Relaxed structures from a DFT study of these cases:
- (2,4-dimethylpentadienyl)(ethylcyclopentadienyl)ruthenium adsorbed on a full inhibitor layer of 3-hexyne (bound by hexyne → C6H9* + ½ H2; 2.7 per nm²) on bare Cu(111)
- the reaction Ru(EtCp)(dmpd) → C14H19Ru* + H* (by C-H scission; Ru(EtCp)(dmpd) = (2,4-dimethylpentadienyl)(ethylcyclopentadienyl)ruthenium) at a full inhibitor layer of 3-hexyne (bound by hexyne → C6H9* + ½ H2; 2.7 per nm²) on bare Cu(111)
- the reaction Ru(EtCp)(dmpd) → Ru(dmpd)* + EtCp* (Ru(EtCp)(dmpd) = (2,4-dimethylpentadienyl)(ethylcyclopentadienyl)ruthenium) at a full inhibitor layer of 3-hexyne (bound by hexyne → C6H9* + ½ H2; 2.7 per nm²) on bare Cu(111)
- (2,4-dimethylpentadienyl)(ethylcyclopentadienyl)ruthenium adsorbed on a full inhibitor layer of 3-hexyne (bound by hexyne → C6H9* + ½ H2; 2.7 per nm²), less one molecule per cell, on bare Cu(111)
- the reaction Ru(EtCp)(dmpd) → C14H19Ru* + H* (by C-H scission; Ru(EtCp)(dmpd) = (2,4-dimethylpentadienyl)(ethylcyclopentadienyl)ruthenium) at a full inhibitor layer of 3-hexyne (bound by hexyne → C6H9* + ½ H2; 2.7 per nm²), less one molecule per cell, on bare Cu(111)

They can include metastable forms and reference structures, such as a clean host or a free molecule. Learned potentials proposed many of the starting structures, and made any amorphous part.

A slab (C38Cu108H56Ru), relaxed in r2SCAN+rVV10 with the first 54 atoms held:
203
Lattice="13.0813 0 0 -6.5407 11.3288 0 0 0 30" pbc="T T F"
Cu 2.907 0 6
Cu 7.267 0 6
Cu 11.628 0 6
Cu 0.727 1.259 6
Cu 5.087 1.259 6
Cu 9.448 1.259 6
Cu -1.454 2.518 6
Cu 2.907 2.518 6
Cu 7.267 2.518 6
Cu 0.727 3.776 6
Cu 5.087 3.776 6
Cu 9.448 3.776 6
Cu -1.454 5.035 6
Cu 2.907 5.035 6
Cu 7.267 5.035 6
Cu -3.634 6.294 6
Cu 0.727 6.294 6
Cu 5.087 6.294 6
Cu -1.454 7.553 6
Cu 2.907 7.553 6
Cu 7.267 7.553 6
Cu -3.634 8.811 6
Cu 0.727 8.811 6
Cu 5.087 8.811 6
Cu -5.814 10.07 6
Cu -1.453 10.07 6
Cu 2.907 10.07 6
Cu 1.454 0 8.056
Cu 5.814 0 8.056
Cu 10.174 0 8.056
Cu -0.727 1.259 8.056
Cu 3.634 1.259 8.056
Cu 7.994 1.259 8.056
Cu 1.454 2.518 8.056
Cu 5.814 2.518 8.056
Cu 10.174 2.518 8.056
Cu -0.727 3.776 8.056
Cu 3.634 3.776 8.056
Cu 7.994 3.776 8.056
Cu -2.907 5.035 8.056
Cu 1.454 5.035 8.056
Cu 5.814 5.035 8.056
Cu -0.727 6.294 8.056
Cu 3.634 6.294 8.056
Cu 7.994 6.294 8.056
Cu -2.907 7.553 8.056
Cu 1.454 7.553 8.056
Cu 5.814 7.553 8.056
Cu -5.087 8.811 8.056
Cu -0.727 8.811 8.056
Cu 3.634 8.811 8.056
Cu -2.907 10.07 8.056
Cu 1.454 10.07 8.056
Cu 5.814 10.07 8.056
Cu 2.152 1.222 10.128
Cu 6.53 1.242 10.122
Cu 10.892 1.231 10.123
Cu 0.002 2.511 10.096
Cu 4.367 2.492 10.075
Cu 8.741 2.486 10.105
Cu -2.168 3.763 10.11
Cu 2.17 3.751 10.071
Cu 6.544 3.791 10.09
Cu -0.006 5.022 10.129
Cu 4.327 5.036 10.109
Cu 8.693 5.045 10.106
Cu -2.188 6.264 10.1
Cu 2.166 6.275 10.073
Cu 6.526 6.305 10.117
Cu 0.006 7.525 10.092
Cu 4.364 7.537 10.104
Cu 8.698 7.54 10.076
Cu -2.184 8.81 10.09
Cu 2.178 8.82 10.059
Cu -4.34 10.065 10.104
Cu -0.013 10.09 10.11
Cu -2.167 11.318 10.1
Cu 6.524 11.303 10.082
Cu 8.699 0.014 10.166
Cu 6.536 8.767 10.151
Cu 4.389 10.051 10.152
Cu 2.906 2.492 12.076
Cu -1.445 2.564 12.121
Cu 7.274 2.561 12.078
Cu 5.058 3.755 12.074
Cu 9.418 3.823 12.069
Cu -1.419 7.544 12.067
Cu 2.88 7.564 12.053
Cu -3.618 8.777 12.135
Cu 0.746 8.817 12.068
Cu -5.759 10.046 12.076
Cu 2.908 10.037 12.096
Cu 0.702 1.189 12.175
Cu 5.076 1.342 12.179
Cu 0.761 3.676 12.158
Cu -1.447 5.047 12.229
Cu 2.833 5.013 12.165
Cu 7.218 5.064 12.186
Cu 4.987 6.196 12.18
Cu -3.59 6.286 12.155
Cu 0.757 6.388 12.198
Cu -1.473 9.961 12.195
Cu 5.118 11.222 12.225
Cu -3.584 11.312 12.195
Cu 7.268 0.008 12.278
Cu 9.458 1.253 12.287
Cu 7.373 7.528 12.303
Cu 5.089 8.753 12.254
H -4.16 7.57 13.157
C 4.373 0.053 13.668
C -0.703 1.321 13.693
C 11.033 1.372 13.737
C 0.07 4.879 13.693
C 1.414 5.04 13.664
C 6.404 6.278 13.733
C -0.822 11.225 13.691
C 5.607 7.358 13.79
C -1.158 4.889 14.334
C 9.807 1.386 14.391
C 4.951 8.428 14.368
C 0.377 11.213 14.391
H 9.447 3.52 14.46
H -1.601 3.919 14.531
H 3.88 8.315 14.517
H 0.483 9.074 14.628
H 3.249 2.333 14.663
H 9.489 0.436 14.815
H 7.251 0.835 14.797
H 0.907 2.164 14.801
H 6.672 4.424 14.757
H 3.264 4.946 14.766
H -1.253 6.982 14.826
H 6.636 9.672 14.837
H 2.02 9.891 14.914
H -3.917 11.23 14.918
C 3.66 0.237 14.998
C 0.137 1.403 14.963
C 9.212 2.613 15.027
C 2.197 5.08 14.969
C 6.79 5.49 14.977
H 2.161 7.238 15.02
C 0.936 9.98 15.044
H 0.681 0.459 15.052
H 8.123 2.554 15.084
H 7.867 5.637 15.131
H -2.747 6.095 15.148
C -1.656 6.027 15.174
C 5.629 9.47 15.207
H 5.067 10.405 15.187
C 3.706 1.699 15.43
H -3.389 8.614 15.513
H 4.739 2.037 15.554
H 1.882 4.242 15.604
H 8.07 7.947 15.648
C 1.963 6.401 15.694
H -2.396 10.935 15.754
H 0.928 6.488 16.029
H 9.592 2.743 16.05
H 4.947 5.707 16.099
H 0.737 10.003 16.123
H -1.072 2.678 16.245
C 6.02 5.847 16.242
H -1.36 5.892 16.222
C -4.22 8.454 16.205
C -0.607 1.69 16.262
H 5.708 9.145 16.254
H 3.174 1.852 16.373
H 11.692 0.954 16.454
H 6.183 6.887 16.531
H -1.36 9.02 16.497
H -4.616 9.452 16.458
H 2.617 6.493 16.566
H 0.093 1.666 17.101
H 6.339 5.211 17.071
H 5.809 0.433 17.199
C -3.82 7.705 17.415
C -1.374 8.448 17.412
H 3.572 0.042 17.915
C -2.531 7.727 17.931
H 8.501 7.165 17.97
H 0.776 8.456 18.03
C 6.151 0.681 18.206
C -0.239 8.139 18.215
H 7.183 0.342 18.316
H 6.138 1.773 18.289
C -2.677 11.183 18.944
C 5.239 0.073 19.237
C -2.067 7.106 19.157
C -0.67 7.307 19.29
Ru -1.702 9.283 19.398
H 3.087 0.071 19.664
H -2.691 6.532 19.825
H -0.043 6.911 20.075
C -0.717 10.922 20.45
H 0.358 11.05 20.541
H -3.476 10.391 21.186
C -2.692 9.656 21.292
C -1.321 10.031 21.39
H -2.98 8.808 21.909
H 0.612 9.303 22.048
C -0.42 9.365 22.395
H -0.775 8.358 22.617
H -0.429 9.927 23.334

A slab (C38Cu108H56Ru), relaxed in r2SCAN+rVV10 with the first 54 atoms held:
203
Lattice="13.0813 0 0 -6.5407 11.3288 0 0 0 30" pbc="T T F"
Cu 2.907 0 6
Cu 7.267 0 6
Cu 11.628 0 6
Cu 0.727 1.259 6
Cu 5.087 1.259 6
Cu 9.448 1.259 6
Cu -1.454 2.518 6
Cu 2.907 2.518 6
Cu 7.267 2.518 6
Cu 0.727 3.776 6
Cu 5.087 3.776 6
Cu 9.448 3.776 6
Cu -1.454 5.035 6
Cu 2.907 5.035 6
Cu 7.267 5.035 6
Cu -3.634 6.294 6
Cu 0.727 6.294 6
Cu 5.087 6.294 6
Cu -1.454 7.553 6
Cu 2.907 7.553 6
Cu 7.267 7.553 6
Cu -3.634 8.811 6
Cu 0.727 8.811 6
Cu 5.087 8.811 6
Cu -5.814 10.07 6
Cu -1.453 10.07 6
Cu 2.907 10.07 6
Cu 1.454 0 8.056
Cu 5.814 0 8.056
Cu 10.174 0 8.056
Cu -0.727 1.259 8.056
Cu 3.634 1.259 8.056
Cu 7.994 1.259 8.056
Cu 1.454 2.518 8.056
Cu 5.814 2.518 8.056
Cu 10.174 2.518 8.056
Cu -0.727 3.776 8.056
Cu 3.634 3.776 8.056
Cu 7.994 3.776 8.056
Cu -2.907 5.035 8.056
Cu 1.454 5.035 8.056
Cu 5.814 5.035 8.056
Cu -0.727 6.294 8.056
Cu 3.634 6.294 8.056
Cu 7.994 6.294 8.056
Cu -2.907 7.553 8.056
Cu 1.454 7.553 8.056
Cu 5.814 7.553 8.056
Cu -5.087 8.811 8.056
Cu -0.727 8.811 8.056
Cu 3.634 8.811 8.056
Cu -2.907 10.07 8.056
Cu 1.454 10.07 8.056
Cu 5.814 10.07 8.056
Cu 2.152 1.22 10.131
Cu 6.529 1.243 10.12
Cu 10.893 1.232 10.124
Cu 0.002 2.51 10.098
Cu 4.365 2.492 10.074
Cu 8.741 2.486 10.104
Cu -2.167 3.763 10.111
Cu 2.169 3.75 10.071
Cu 6.544 3.791 10.089
Cu -0.006 5.021 10.129
Cu 4.326 5.035 10.109
Cu 8.693 5.044 10.106
Cu -2.188 6.264 10.1
Cu 2.166 6.275 10.074
Cu 6.526 6.305 10.117
Cu 0.006 7.524 10.091
Cu 4.365 7.538 10.103
Cu 8.698 7.54 10.076
Cu -2.183 8.811 10.09
Cu 2.178 8.82 10.058
Cu -4.339 10.066 10.106
Cu -0.013 10.09 10.11
Cu -2.168 11.317 10.101
Cu 6.524 11.303 10.083
Cu 8.7 0.014 10.164
Cu 6.538 8.768 10.15
Cu 4.391 10.051 10.153
Cu 2.905 2.491 12.076
Cu -1.445 2.566 12.123
Cu 7.274 2.561 12.075
Cu 5.058 3.753 12.073
Cu 9.419 3.824 12.069
Cu -1.42 7.545 12.068
Cu 2.88 7.564 12.052
Cu -3.618 8.777 12.133
Cu 0.745 8.816 12.065
Cu -5.757 10.048 12.077
Cu 2.912 10.035 12.093
Cu 0.702 1.189 12.18
Cu 5.075 1.337 12.174
Cu 0.761 3.675 12.16
Cu -1.446 5.048 12.231
Cu 2.832 5.011 12.165
Cu 7.217 5.065 12.187
Cu 4.983 6.195 12.178
Cu -3.59 6.285 12.153
Cu 0.754 6.388 12.198
Cu -1.473 9.962 12.201
Cu 5.12 11.222 12.231
Cu -3.579 11.311 12.205
Cu 7.269 0.009 12.267
Cu 9.46 1.251 12.286
Cu 7.373 7.529 12.304
Cu 5.094 8.752 12.253
H -4.157 7.567 13.152
C 4.388 0.069 13.685
C -0.705 1.322 13.697
C 11.031 1.381 13.735
C 0.073 4.888 13.693
C 1.417 5.039 13.665
C 6.403 6.262 13.73
C -0.813 11.207 13.704
C 5.625 7.356 13.784
C -1.155 4.895 14.335
C 9.805 1.396 14.388
H 9.448 3.532 14.448
C 4.982 8.432 14.367
C 0.4 11.208 14.376
H -1.593 3.923 14.538
H 3.911 8.33 14.526
H 3.239 2.363 14.561
H 0.555 9.07 14.582
H 9.491 0.45 14.824
H 7.266 0.832 14.784
H 0.881 2.193 14.817
H 6.565 4.41 14.774
H 3.261 4.926 14.78
H -1.271 6.99 14.811
H 6.683 9.66 14.811
H 2.079 9.913 14.851
H -3.898 11.259 14.935
C 3.671 0.29 15.009
C 0.125 1.417 14.974
H 8.11 2.57 15.049
C 9.201 2.626 15.012
C 2.196 5.092 14.972
C 6.766 5.468 14.978
H 2.212 7.249 14.959
C 0.997 9.979 15.003
H 0.687 0.483 15.067
H 7.855 5.535 15.101
C -1.658 6.034 15.173
H -2.749 6.089 15.157
C 5.68 9.467 15.198
H 5.126 10.406 15.187
C 3.675 1.77 15.373
H 4.696 2.136 15.526
H -3.256 8.64 15.452
H 1.856 4.281 15.628
H 8.274 7.818 15.577
C 1.993 6.439 15.66
H -2.376 11.036 15.798
H 9.561 2.754 16.043
H 0.96 6.562 15.99
H 4.975 5.845 16.14
C -4.109 8.471 16.112
H 0.813 9.984 16.084
H -1.116 2.67 16.246
H -1.348 5.913 16.219
H 5.772 9.139 16.242
H -4.629 9.435 16.216
C -0.633 1.691 16.268
H 3.095 1.96 16.281
C 6.059 5.897 16.257
H -1.2 8.968 16.337
H 11.678 0.941 16.457
H 2.649 6.541 16.527
H 6.316 6.922 16.53
H 6.553 0.814 17.064
H 0.061 1.681 17.112
H 6.346 5.245 17.085
C -1.247 8.56 17.334
C -3.719 7.923 17.428
H 2.268 0.123 17.728
H 4.384 0.986 17.857
C -2.432 7.982 17.944
H 0.892 8.62 17.999
H 7.87 0.175 18.067
C 6.983 0.811 18.068
H 8.584 7.506 18.061
C -0.138 8.375 18.21
H 7.316 1.83 18.296
C 4.608 0.532 18.817
C -4.372 11.276 18.802
H -4.883 10.321 18.945
C 5.993 0.35 19.103
H 1.528 0.729 19.221
Ru -1.515 9.74 19.179
C -2.016 7.58 19.275
C -0.619 7.758 19.415
C -3.038 11.268 19.5
H -2.674 7.162 20.023
H -0.026 7.481 20.272
H 0.917 10.658 20.266
C -0.128 10.959 20.265
C -2.859 10.515 20.698
H -3.715 9.916 20.997
H -0.495 11.217 21.25
H -2.298 10.908 21.535

A slab (C24Cu108H36), relaxed in r2SCAN+rVV10 with the first 54 atoms held:
168
Lattice="13.0813 0 0 -6.5407 11.3288 0 0 0 25" pbc="T T F"
Cu 2.907 0 6
Cu 7.267 0 6
Cu 11.628 0 6
Cu 0.727 1.259 6
Cu 5.087 1.259 6
Cu 9.448 1.259 6
Cu -1.454 2.518 6
Cu 2.907 2.518 6
Cu 7.267 2.518 6
Cu 0.727 3.776 6
Cu 5.087 3.776 6
Cu 9.448 3.776 6
Cu -1.454 5.035 6
Cu 2.907 5.035 6
Cu 7.267 5.035 6
Cu -3.634 6.294 6
Cu 0.727 6.294 6
Cu 5.087 6.294 6
Cu -1.454 7.553 6
Cu 2.907 7.553 6
Cu 7.267 7.553 6
Cu -3.634 8.811 6
Cu 0.727 8.811 6
Cu 5.087 8.811 6
Cu -5.814 10.07 6
Cu -1.453 10.07 6
Cu 2.907 10.07 6
Cu 1.454 0 8.056
Cu 5.814 0 8.056
Cu 10.174 0 8.056
Cu -0.727 1.259 8.056
Cu 3.634 1.259 8.056
Cu 7.994 1.259 8.056
Cu 1.454 2.518 8.056
Cu 5.814 2.518 8.056
Cu 10.174 2.518 8.056
Cu -0.727 3.776 8.056
Cu 3.634 3.776 8.056
Cu 7.994 3.776 8.056
Cu -2.907 5.035 8.056
Cu 1.454 5.035 8.056
Cu 5.814 5.035 8.056
Cu -0.727 6.294 8.056
Cu 3.634 6.294 8.056
Cu 7.994 6.294 8.056
Cu -2.907 7.553 8.056
Cu 1.454 7.553 8.056
Cu 5.814 7.553 8.056
Cu -5.087 8.811 8.056
Cu -0.727 8.811 8.056
Cu 3.634 8.811 8.056
Cu -2.907 10.07 8.056
Cu 1.454 10.07 8.056
Cu 5.814 10.07 8.056
Cu 2.158 1.222 10.131
Cu 6.525 1.24 10.131
Cu 10.894 1.234 10.122
Cu 0.003 2.513 10.1
Cu 4.366 2.492 10.088
Cu 8.738 2.484 10.109
Cu -2.165 3.766 10.116
Cu 2.167 3.751 10.074
Cu 6.541 3.789 10.089
Cu -0.008 5.022 10.137
Cu 4.323 5.037 10.119
Cu 8.694 5.028 10.087
Cu -2.18 6.262 10.088
Cu 2.166 6.278 10.077
Cu 6.514 6.296 10.098
Cu 0.006 7.527 10.098
Cu 4.367 7.541 10.117
Cu 8.705 7.539 10.092
Cu -2.176 8.811 10.07
Cu 2.181 8.818 10.063
Cu 6.531 8.774 10.125
Cu -4.346 10.069 10.087
Cu -0.013 10.085 10.107
Cu -2.167 11.324 10.099
Cu 6.523 11.305 10.083
Cu 8.696 0.014 10.165
Cu 4.385 10.055 10.158
Cu 2.903 2.494 12.084
Cu -1.446 2.578 12.125
Cu 7.271 2.559 12.079
Cu 5.061 3.766 12.082
Cu 9.418 3.816 12.072
Cu -3.599 6.277 12.107
Cu -1.453 7.549 12.07
Cu 2.884 7.567 12.067
Cu -3.624 8.764 12.095
Cu 0.743 8.818 12.071
Cu -5.749 10.035 12.066
Cu 2.9 10.039 12.106
Cu 0.705 1.194 12.168
Cu 5.073 1.348 12.229
Cu 0.755 3.689 12.172
Cu 2.831 5.014 12.167
Cu 7.236 5.073 12.169
Cu 4.985 6.21 12.204
Cu 0.747 6.395 12.196
Cu 7.367 7.528 12.207
Cu -1.494 9.961 12.162
Cu 5.125 11.224 12.229
Cu -3.594 11.311 12.187
Cu 7.262 0.001 12.275
Cu 9.47 1.248 12.279
Cu -1.455 5.063 12.251
Cu 5.103 8.765 12.253
C 5.697 0.009 13.688
C 11.057 1.344 13.735
C -0.679 1.36 13.687
C 0.071 4.945 13.716
C 1.418 5.042 13.671
C 6.51 6.291 13.698
C -2.197 11.258 13.663
C 5.698 7.368 13.755
C 9.827 1.337 14.379
C -1.155 5.001 14.36
C 5.176 8.483 14.384
C 0.344 11.188 14.386
H 9.49 3.468 14.493
H -1.618 4.049 14.599
H 4.103 8.507 14.56
H 0.268 9.048 14.625
H 7.377 0.765 14.715
H 6.71 4.446 14.75
H 9.512 0.375 14.778
H 0.843 2.349 14.787
H 3.262 4.835 14.774
H -1.182 7.113 14.785
C 0.165 1.506 14.949
C 6.895 5.507 14.947
H 2.429 7.231 14.871
H 7.053 9.401 14.888
H -3.955 10.914 14.858
H 0.815 0.63 15.018
H 3.209 2.049 14.958
C 9.226 2.553 15.033
C 2.215 5.088 14.969
C -2.926 11.254 14.999
H 8.135 2.51 15.055
H 7.983 5.595 15.059
H -2.71 6.296 15.107
C 0.699 9.923 15.118
H 5.639 10.438 15.126
C -1.624 6.187 15.161
C 6.009 9.418 15.211
H 1.782 9.774 15.166
C 3.634 1.308 15.642
C 2.122 6.474 15.598
H 1.821 4.332 15.66
H -2.436 10.525 15.658
H 4.658 1.615 15.867
H 1.096 6.703 15.893
H 9.576 2.649 16.07
H 5.106 5.877 16.113
H 0.322 9.957 16.15
C 6.191 5.927 16.229
H -1.346 6.073 16.217
C -0.595 1.699 16.255
H -1.152 2.637 16.254
H 5.969 9.137 16.272
H 11.778 0.889 16.439
H 2.763 6.554 16.479
H 6.45 6.948 16.511
H 3.055 1.319 16.569
H 0.107 1.73 17.092
H 6.476 5.267 17.051

A slab (C38Cu108H56Ru, net moment 1 μB), relaxed in r2SCAN+rVV10 with the first 54 atoms held:
203
Lattice="13.0813 0 0 -6.5407 11.3288 0 0 0 30" pbc="T T F"
Cu 2.907 0 6
Cu 7.267 0 6
Cu 11.628 0 6
Cu 0.727 1.259 6
Cu 5.087 1.259 6
Cu 9.448 1.259 6
Cu -1.454 2.518 6
Cu 2.907 2.518 6
Cu 7.267 2.518 6
Cu 0.727 3.776 6
Cu 5.087 3.776 6
Cu 9.448 3.776 6
Cu -1.454 5.035 6
Cu 2.907 5.035 6
Cu 7.267 5.035 6
Cu -3.634 6.294 6
Cu 0.727 6.294 6
Cu 5.087 6.294 6
Cu -1.454 7.553 6
Cu 2.907 7.553 6
Cu 7.267 7.553 6
Cu -3.634 8.811 6
Cu 0.727 8.811 6
Cu 5.087 8.811 6
Cu -5.814 10.07 6
Cu -1.453 10.07 6
Cu 2.907 10.07 6
Cu 1.454 0 8.056
Cu 5.814 0 8.056
Cu 10.174 0 8.056
Cu -0.727 1.259 8.056
Cu 3.634 1.259 8.056
Cu 7.994 1.259 8.056
Cu 1.454 2.518 8.056
Cu 5.814 2.518 8.056
Cu 10.174 2.518 8.056
Cu -0.727 3.776 8.056
Cu 3.634 3.776 8.056
Cu 7.994 3.776 8.056
Cu -2.907 5.035 8.056
Cu 1.454 5.035 8.056
Cu 5.814 5.035 8.056
Cu -0.727 6.294 8.056
Cu 3.634 6.294 8.056
Cu 7.994 6.294 8.056
Cu -2.907 7.553 8.056
Cu 1.454 7.553 8.056
Cu 5.814 7.553 8.056
Cu -5.087 8.811 8.056
Cu -0.727 8.811 8.056
Cu 3.634 8.811 8.056
Cu -2.907 10.07 8.056
Cu 1.454 10.07 8.056
Cu 5.814 10.07 8.056
Cu 2.153 1.221 10.131
Cu 6.53 1.243 10.119
Cu 10.893 1.232 10.124
Cu 0.002 2.511 10.097
Cu 4.365 2.492 10.075
Cu 8.741 2.486 10.105
Cu -2.167 3.763 10.11
Cu 2.169 3.751 10.072
Cu 6.544 3.791 10.089
Cu -0.006 5.021 10.13
Cu 4.325 5.035 10.109
Cu 8.693 5.044 10.106
Cu -2.188 6.264 10.1
Cu 2.166 6.275 10.075
Cu 6.526 6.306 10.118
Cu 0.006 7.525 10.091
Cu 4.365 7.538 10.104
Cu 8.698 7.54 10.076
Cu -2.183 8.811 10.09
Cu 2.178 8.82 10.058
Cu -4.338 10.066 10.106
Cu -0.013 10.09 10.11
Cu -2.167 11.317 10.101
Cu 6.524 11.303 10.083
Cu 8.7 0.014 10.164
Cu 6.538 8.768 10.15
Cu 4.391 10.051 10.152
Cu 2.905 2.491 12.078
Cu -1.446 2.566 12.122
Cu 7.274 2.561 12.076
Cu 5.057 3.753 12.073
Cu 9.419 3.824 12.07
Cu -1.42 7.545 12.068
Cu 2.88 7.564 12.053
Cu -3.617 8.777 12.133
Cu 0.746 8.817 12.065
Cu -5.756 10.047 12.077
Cu 2.913 10.036 12.092
Cu 0.702 1.189 12.175
Cu 5.076 1.338 12.174
Cu 0.761 3.676 12.16
Cu -1.446 5.048 12.23
Cu 2.831 5.012 12.167
Cu 7.216 5.065 12.186
Cu 4.983 6.196 12.178
Cu -3.591 6.286 12.153
Cu 0.754 6.389 12.2
Cu -1.472 9.962 12.201
Cu 5.121 11.221 12.228
Cu -3.578 11.312 12.205
Cu 7.27 0.011 12.266
Cu 9.461 1.253 12.289
Cu 7.373 7.529 12.306
Cu 5.095 8.752 12.254
H -4.158 7.569 13.154
C 4.39 0.067 13.683
C -0.701 1.325 13.695
C 11.037 1.38 13.741
C 0.07 4.891 13.696
C 1.414 5.041 13.668
C 6.401 6.258 13.731
C -0.81 11.211 13.7
C 5.627 7.355 13.786
C -1.159 4.892 14.334
C 9.81 1.392 14.393
C 4.988 8.433 14.369
C 0.401 11.211 14.376
H 9.449 3.526 14.459
H -1.594 3.918 14.533
H 3.917 8.334 14.53
H 3.247 2.356 14.576
H 0.55 9.072 14.583
H 9.497 0.443 14.822
H 7.266 0.833 14.786
H 0.896 2.198 14.797
H 6.562 4.401 14.767
H 3.257 4.935 14.786
H -1.283 6.985 14.817
H 6.698 9.648 14.818
H 2.079 9.911 14.841
H -3.893 11.245 14.938
C 3.675 0.279 15.01
C 0.141 1.422 14.963
C 9.21 2.619 15.025
C 2.191 5.091 14.977
C 6.76 5.458 14.976
H 2.208 7.25 14.99
C 0.997 9.98 15
H 0.705 0.489 15.052
H 8.12 2.559 15.075
H 7.847 5.527 15.104
H -2.761 6.078 15.145
C -1.671 6.027 15.173
C 5.692 9.465 15.2
H 5.145 10.408 15.183
C 3.68 1.757 15.385
H 4.701 2.119 15.543
H -3.268 8.609 15.498
H 1.855 4.273 15.626
C 1.975 6.43 15.676
H 8.255 7.81 15.655
H -2.367 11.021 15.793
H 0.937 6.55 15.988
H 9.582 2.747 16.051
H 4.961 5.825 16.13
H 0.822 9.989 16.082
H -1.091 2.674 16.245
H -1.369 5.904 16.22
C -4.111 8.453 16.174
H 5.774 9.139 16.246
C -0.604 1.698 16.263
H 3.098 1.94 16.293
C 6.045 5.879 16.253
H -1.201 8.949 16.346
H -4.609 9.425 16.295
H 11.713 0.944 16.462
H 6.297 6.903 16.535
H 2.612 6.521 16.559
H 6.565 0.803 17.108
H 0.099 1.692 17.1
H 6.327 5.222 17.079
C -1.224 8.544 17.346
C -3.7 7.893 17.483
H 2.277 0.048 17.734
H 4.385 0.951 17.876
C -2.386 7.977 17.99
H 0.928 8.627 17.971
H 7.873 0.159 18.119
C 6.989 0.8 18.115
H 8.619 7.466 18.127
C -0.096 8.371 18.202
H 7.325 1.816 18.346
C 4.607 0.5 18.838
C -4.364 11.212 18.809
H -4.879 10.262 18.964
C 5.992 0.339 19.143
H 1.538 0.673 19.219
Ru -1.483 9.72 19.197
C -1.944 7.548 19.295
C -0.547 7.748 19.412
C -3.031 11.21 19.508
H -2.584 7.118 20.051
H 0.065 7.476 20.258
H 0.917 10.686 20.336
C -0.133 10.967 20.317
C -2.844 10.464 20.711
H -3.689 9.843 20.999
H -0.521 11.224 21.293
H -2.315 10.878 21.557
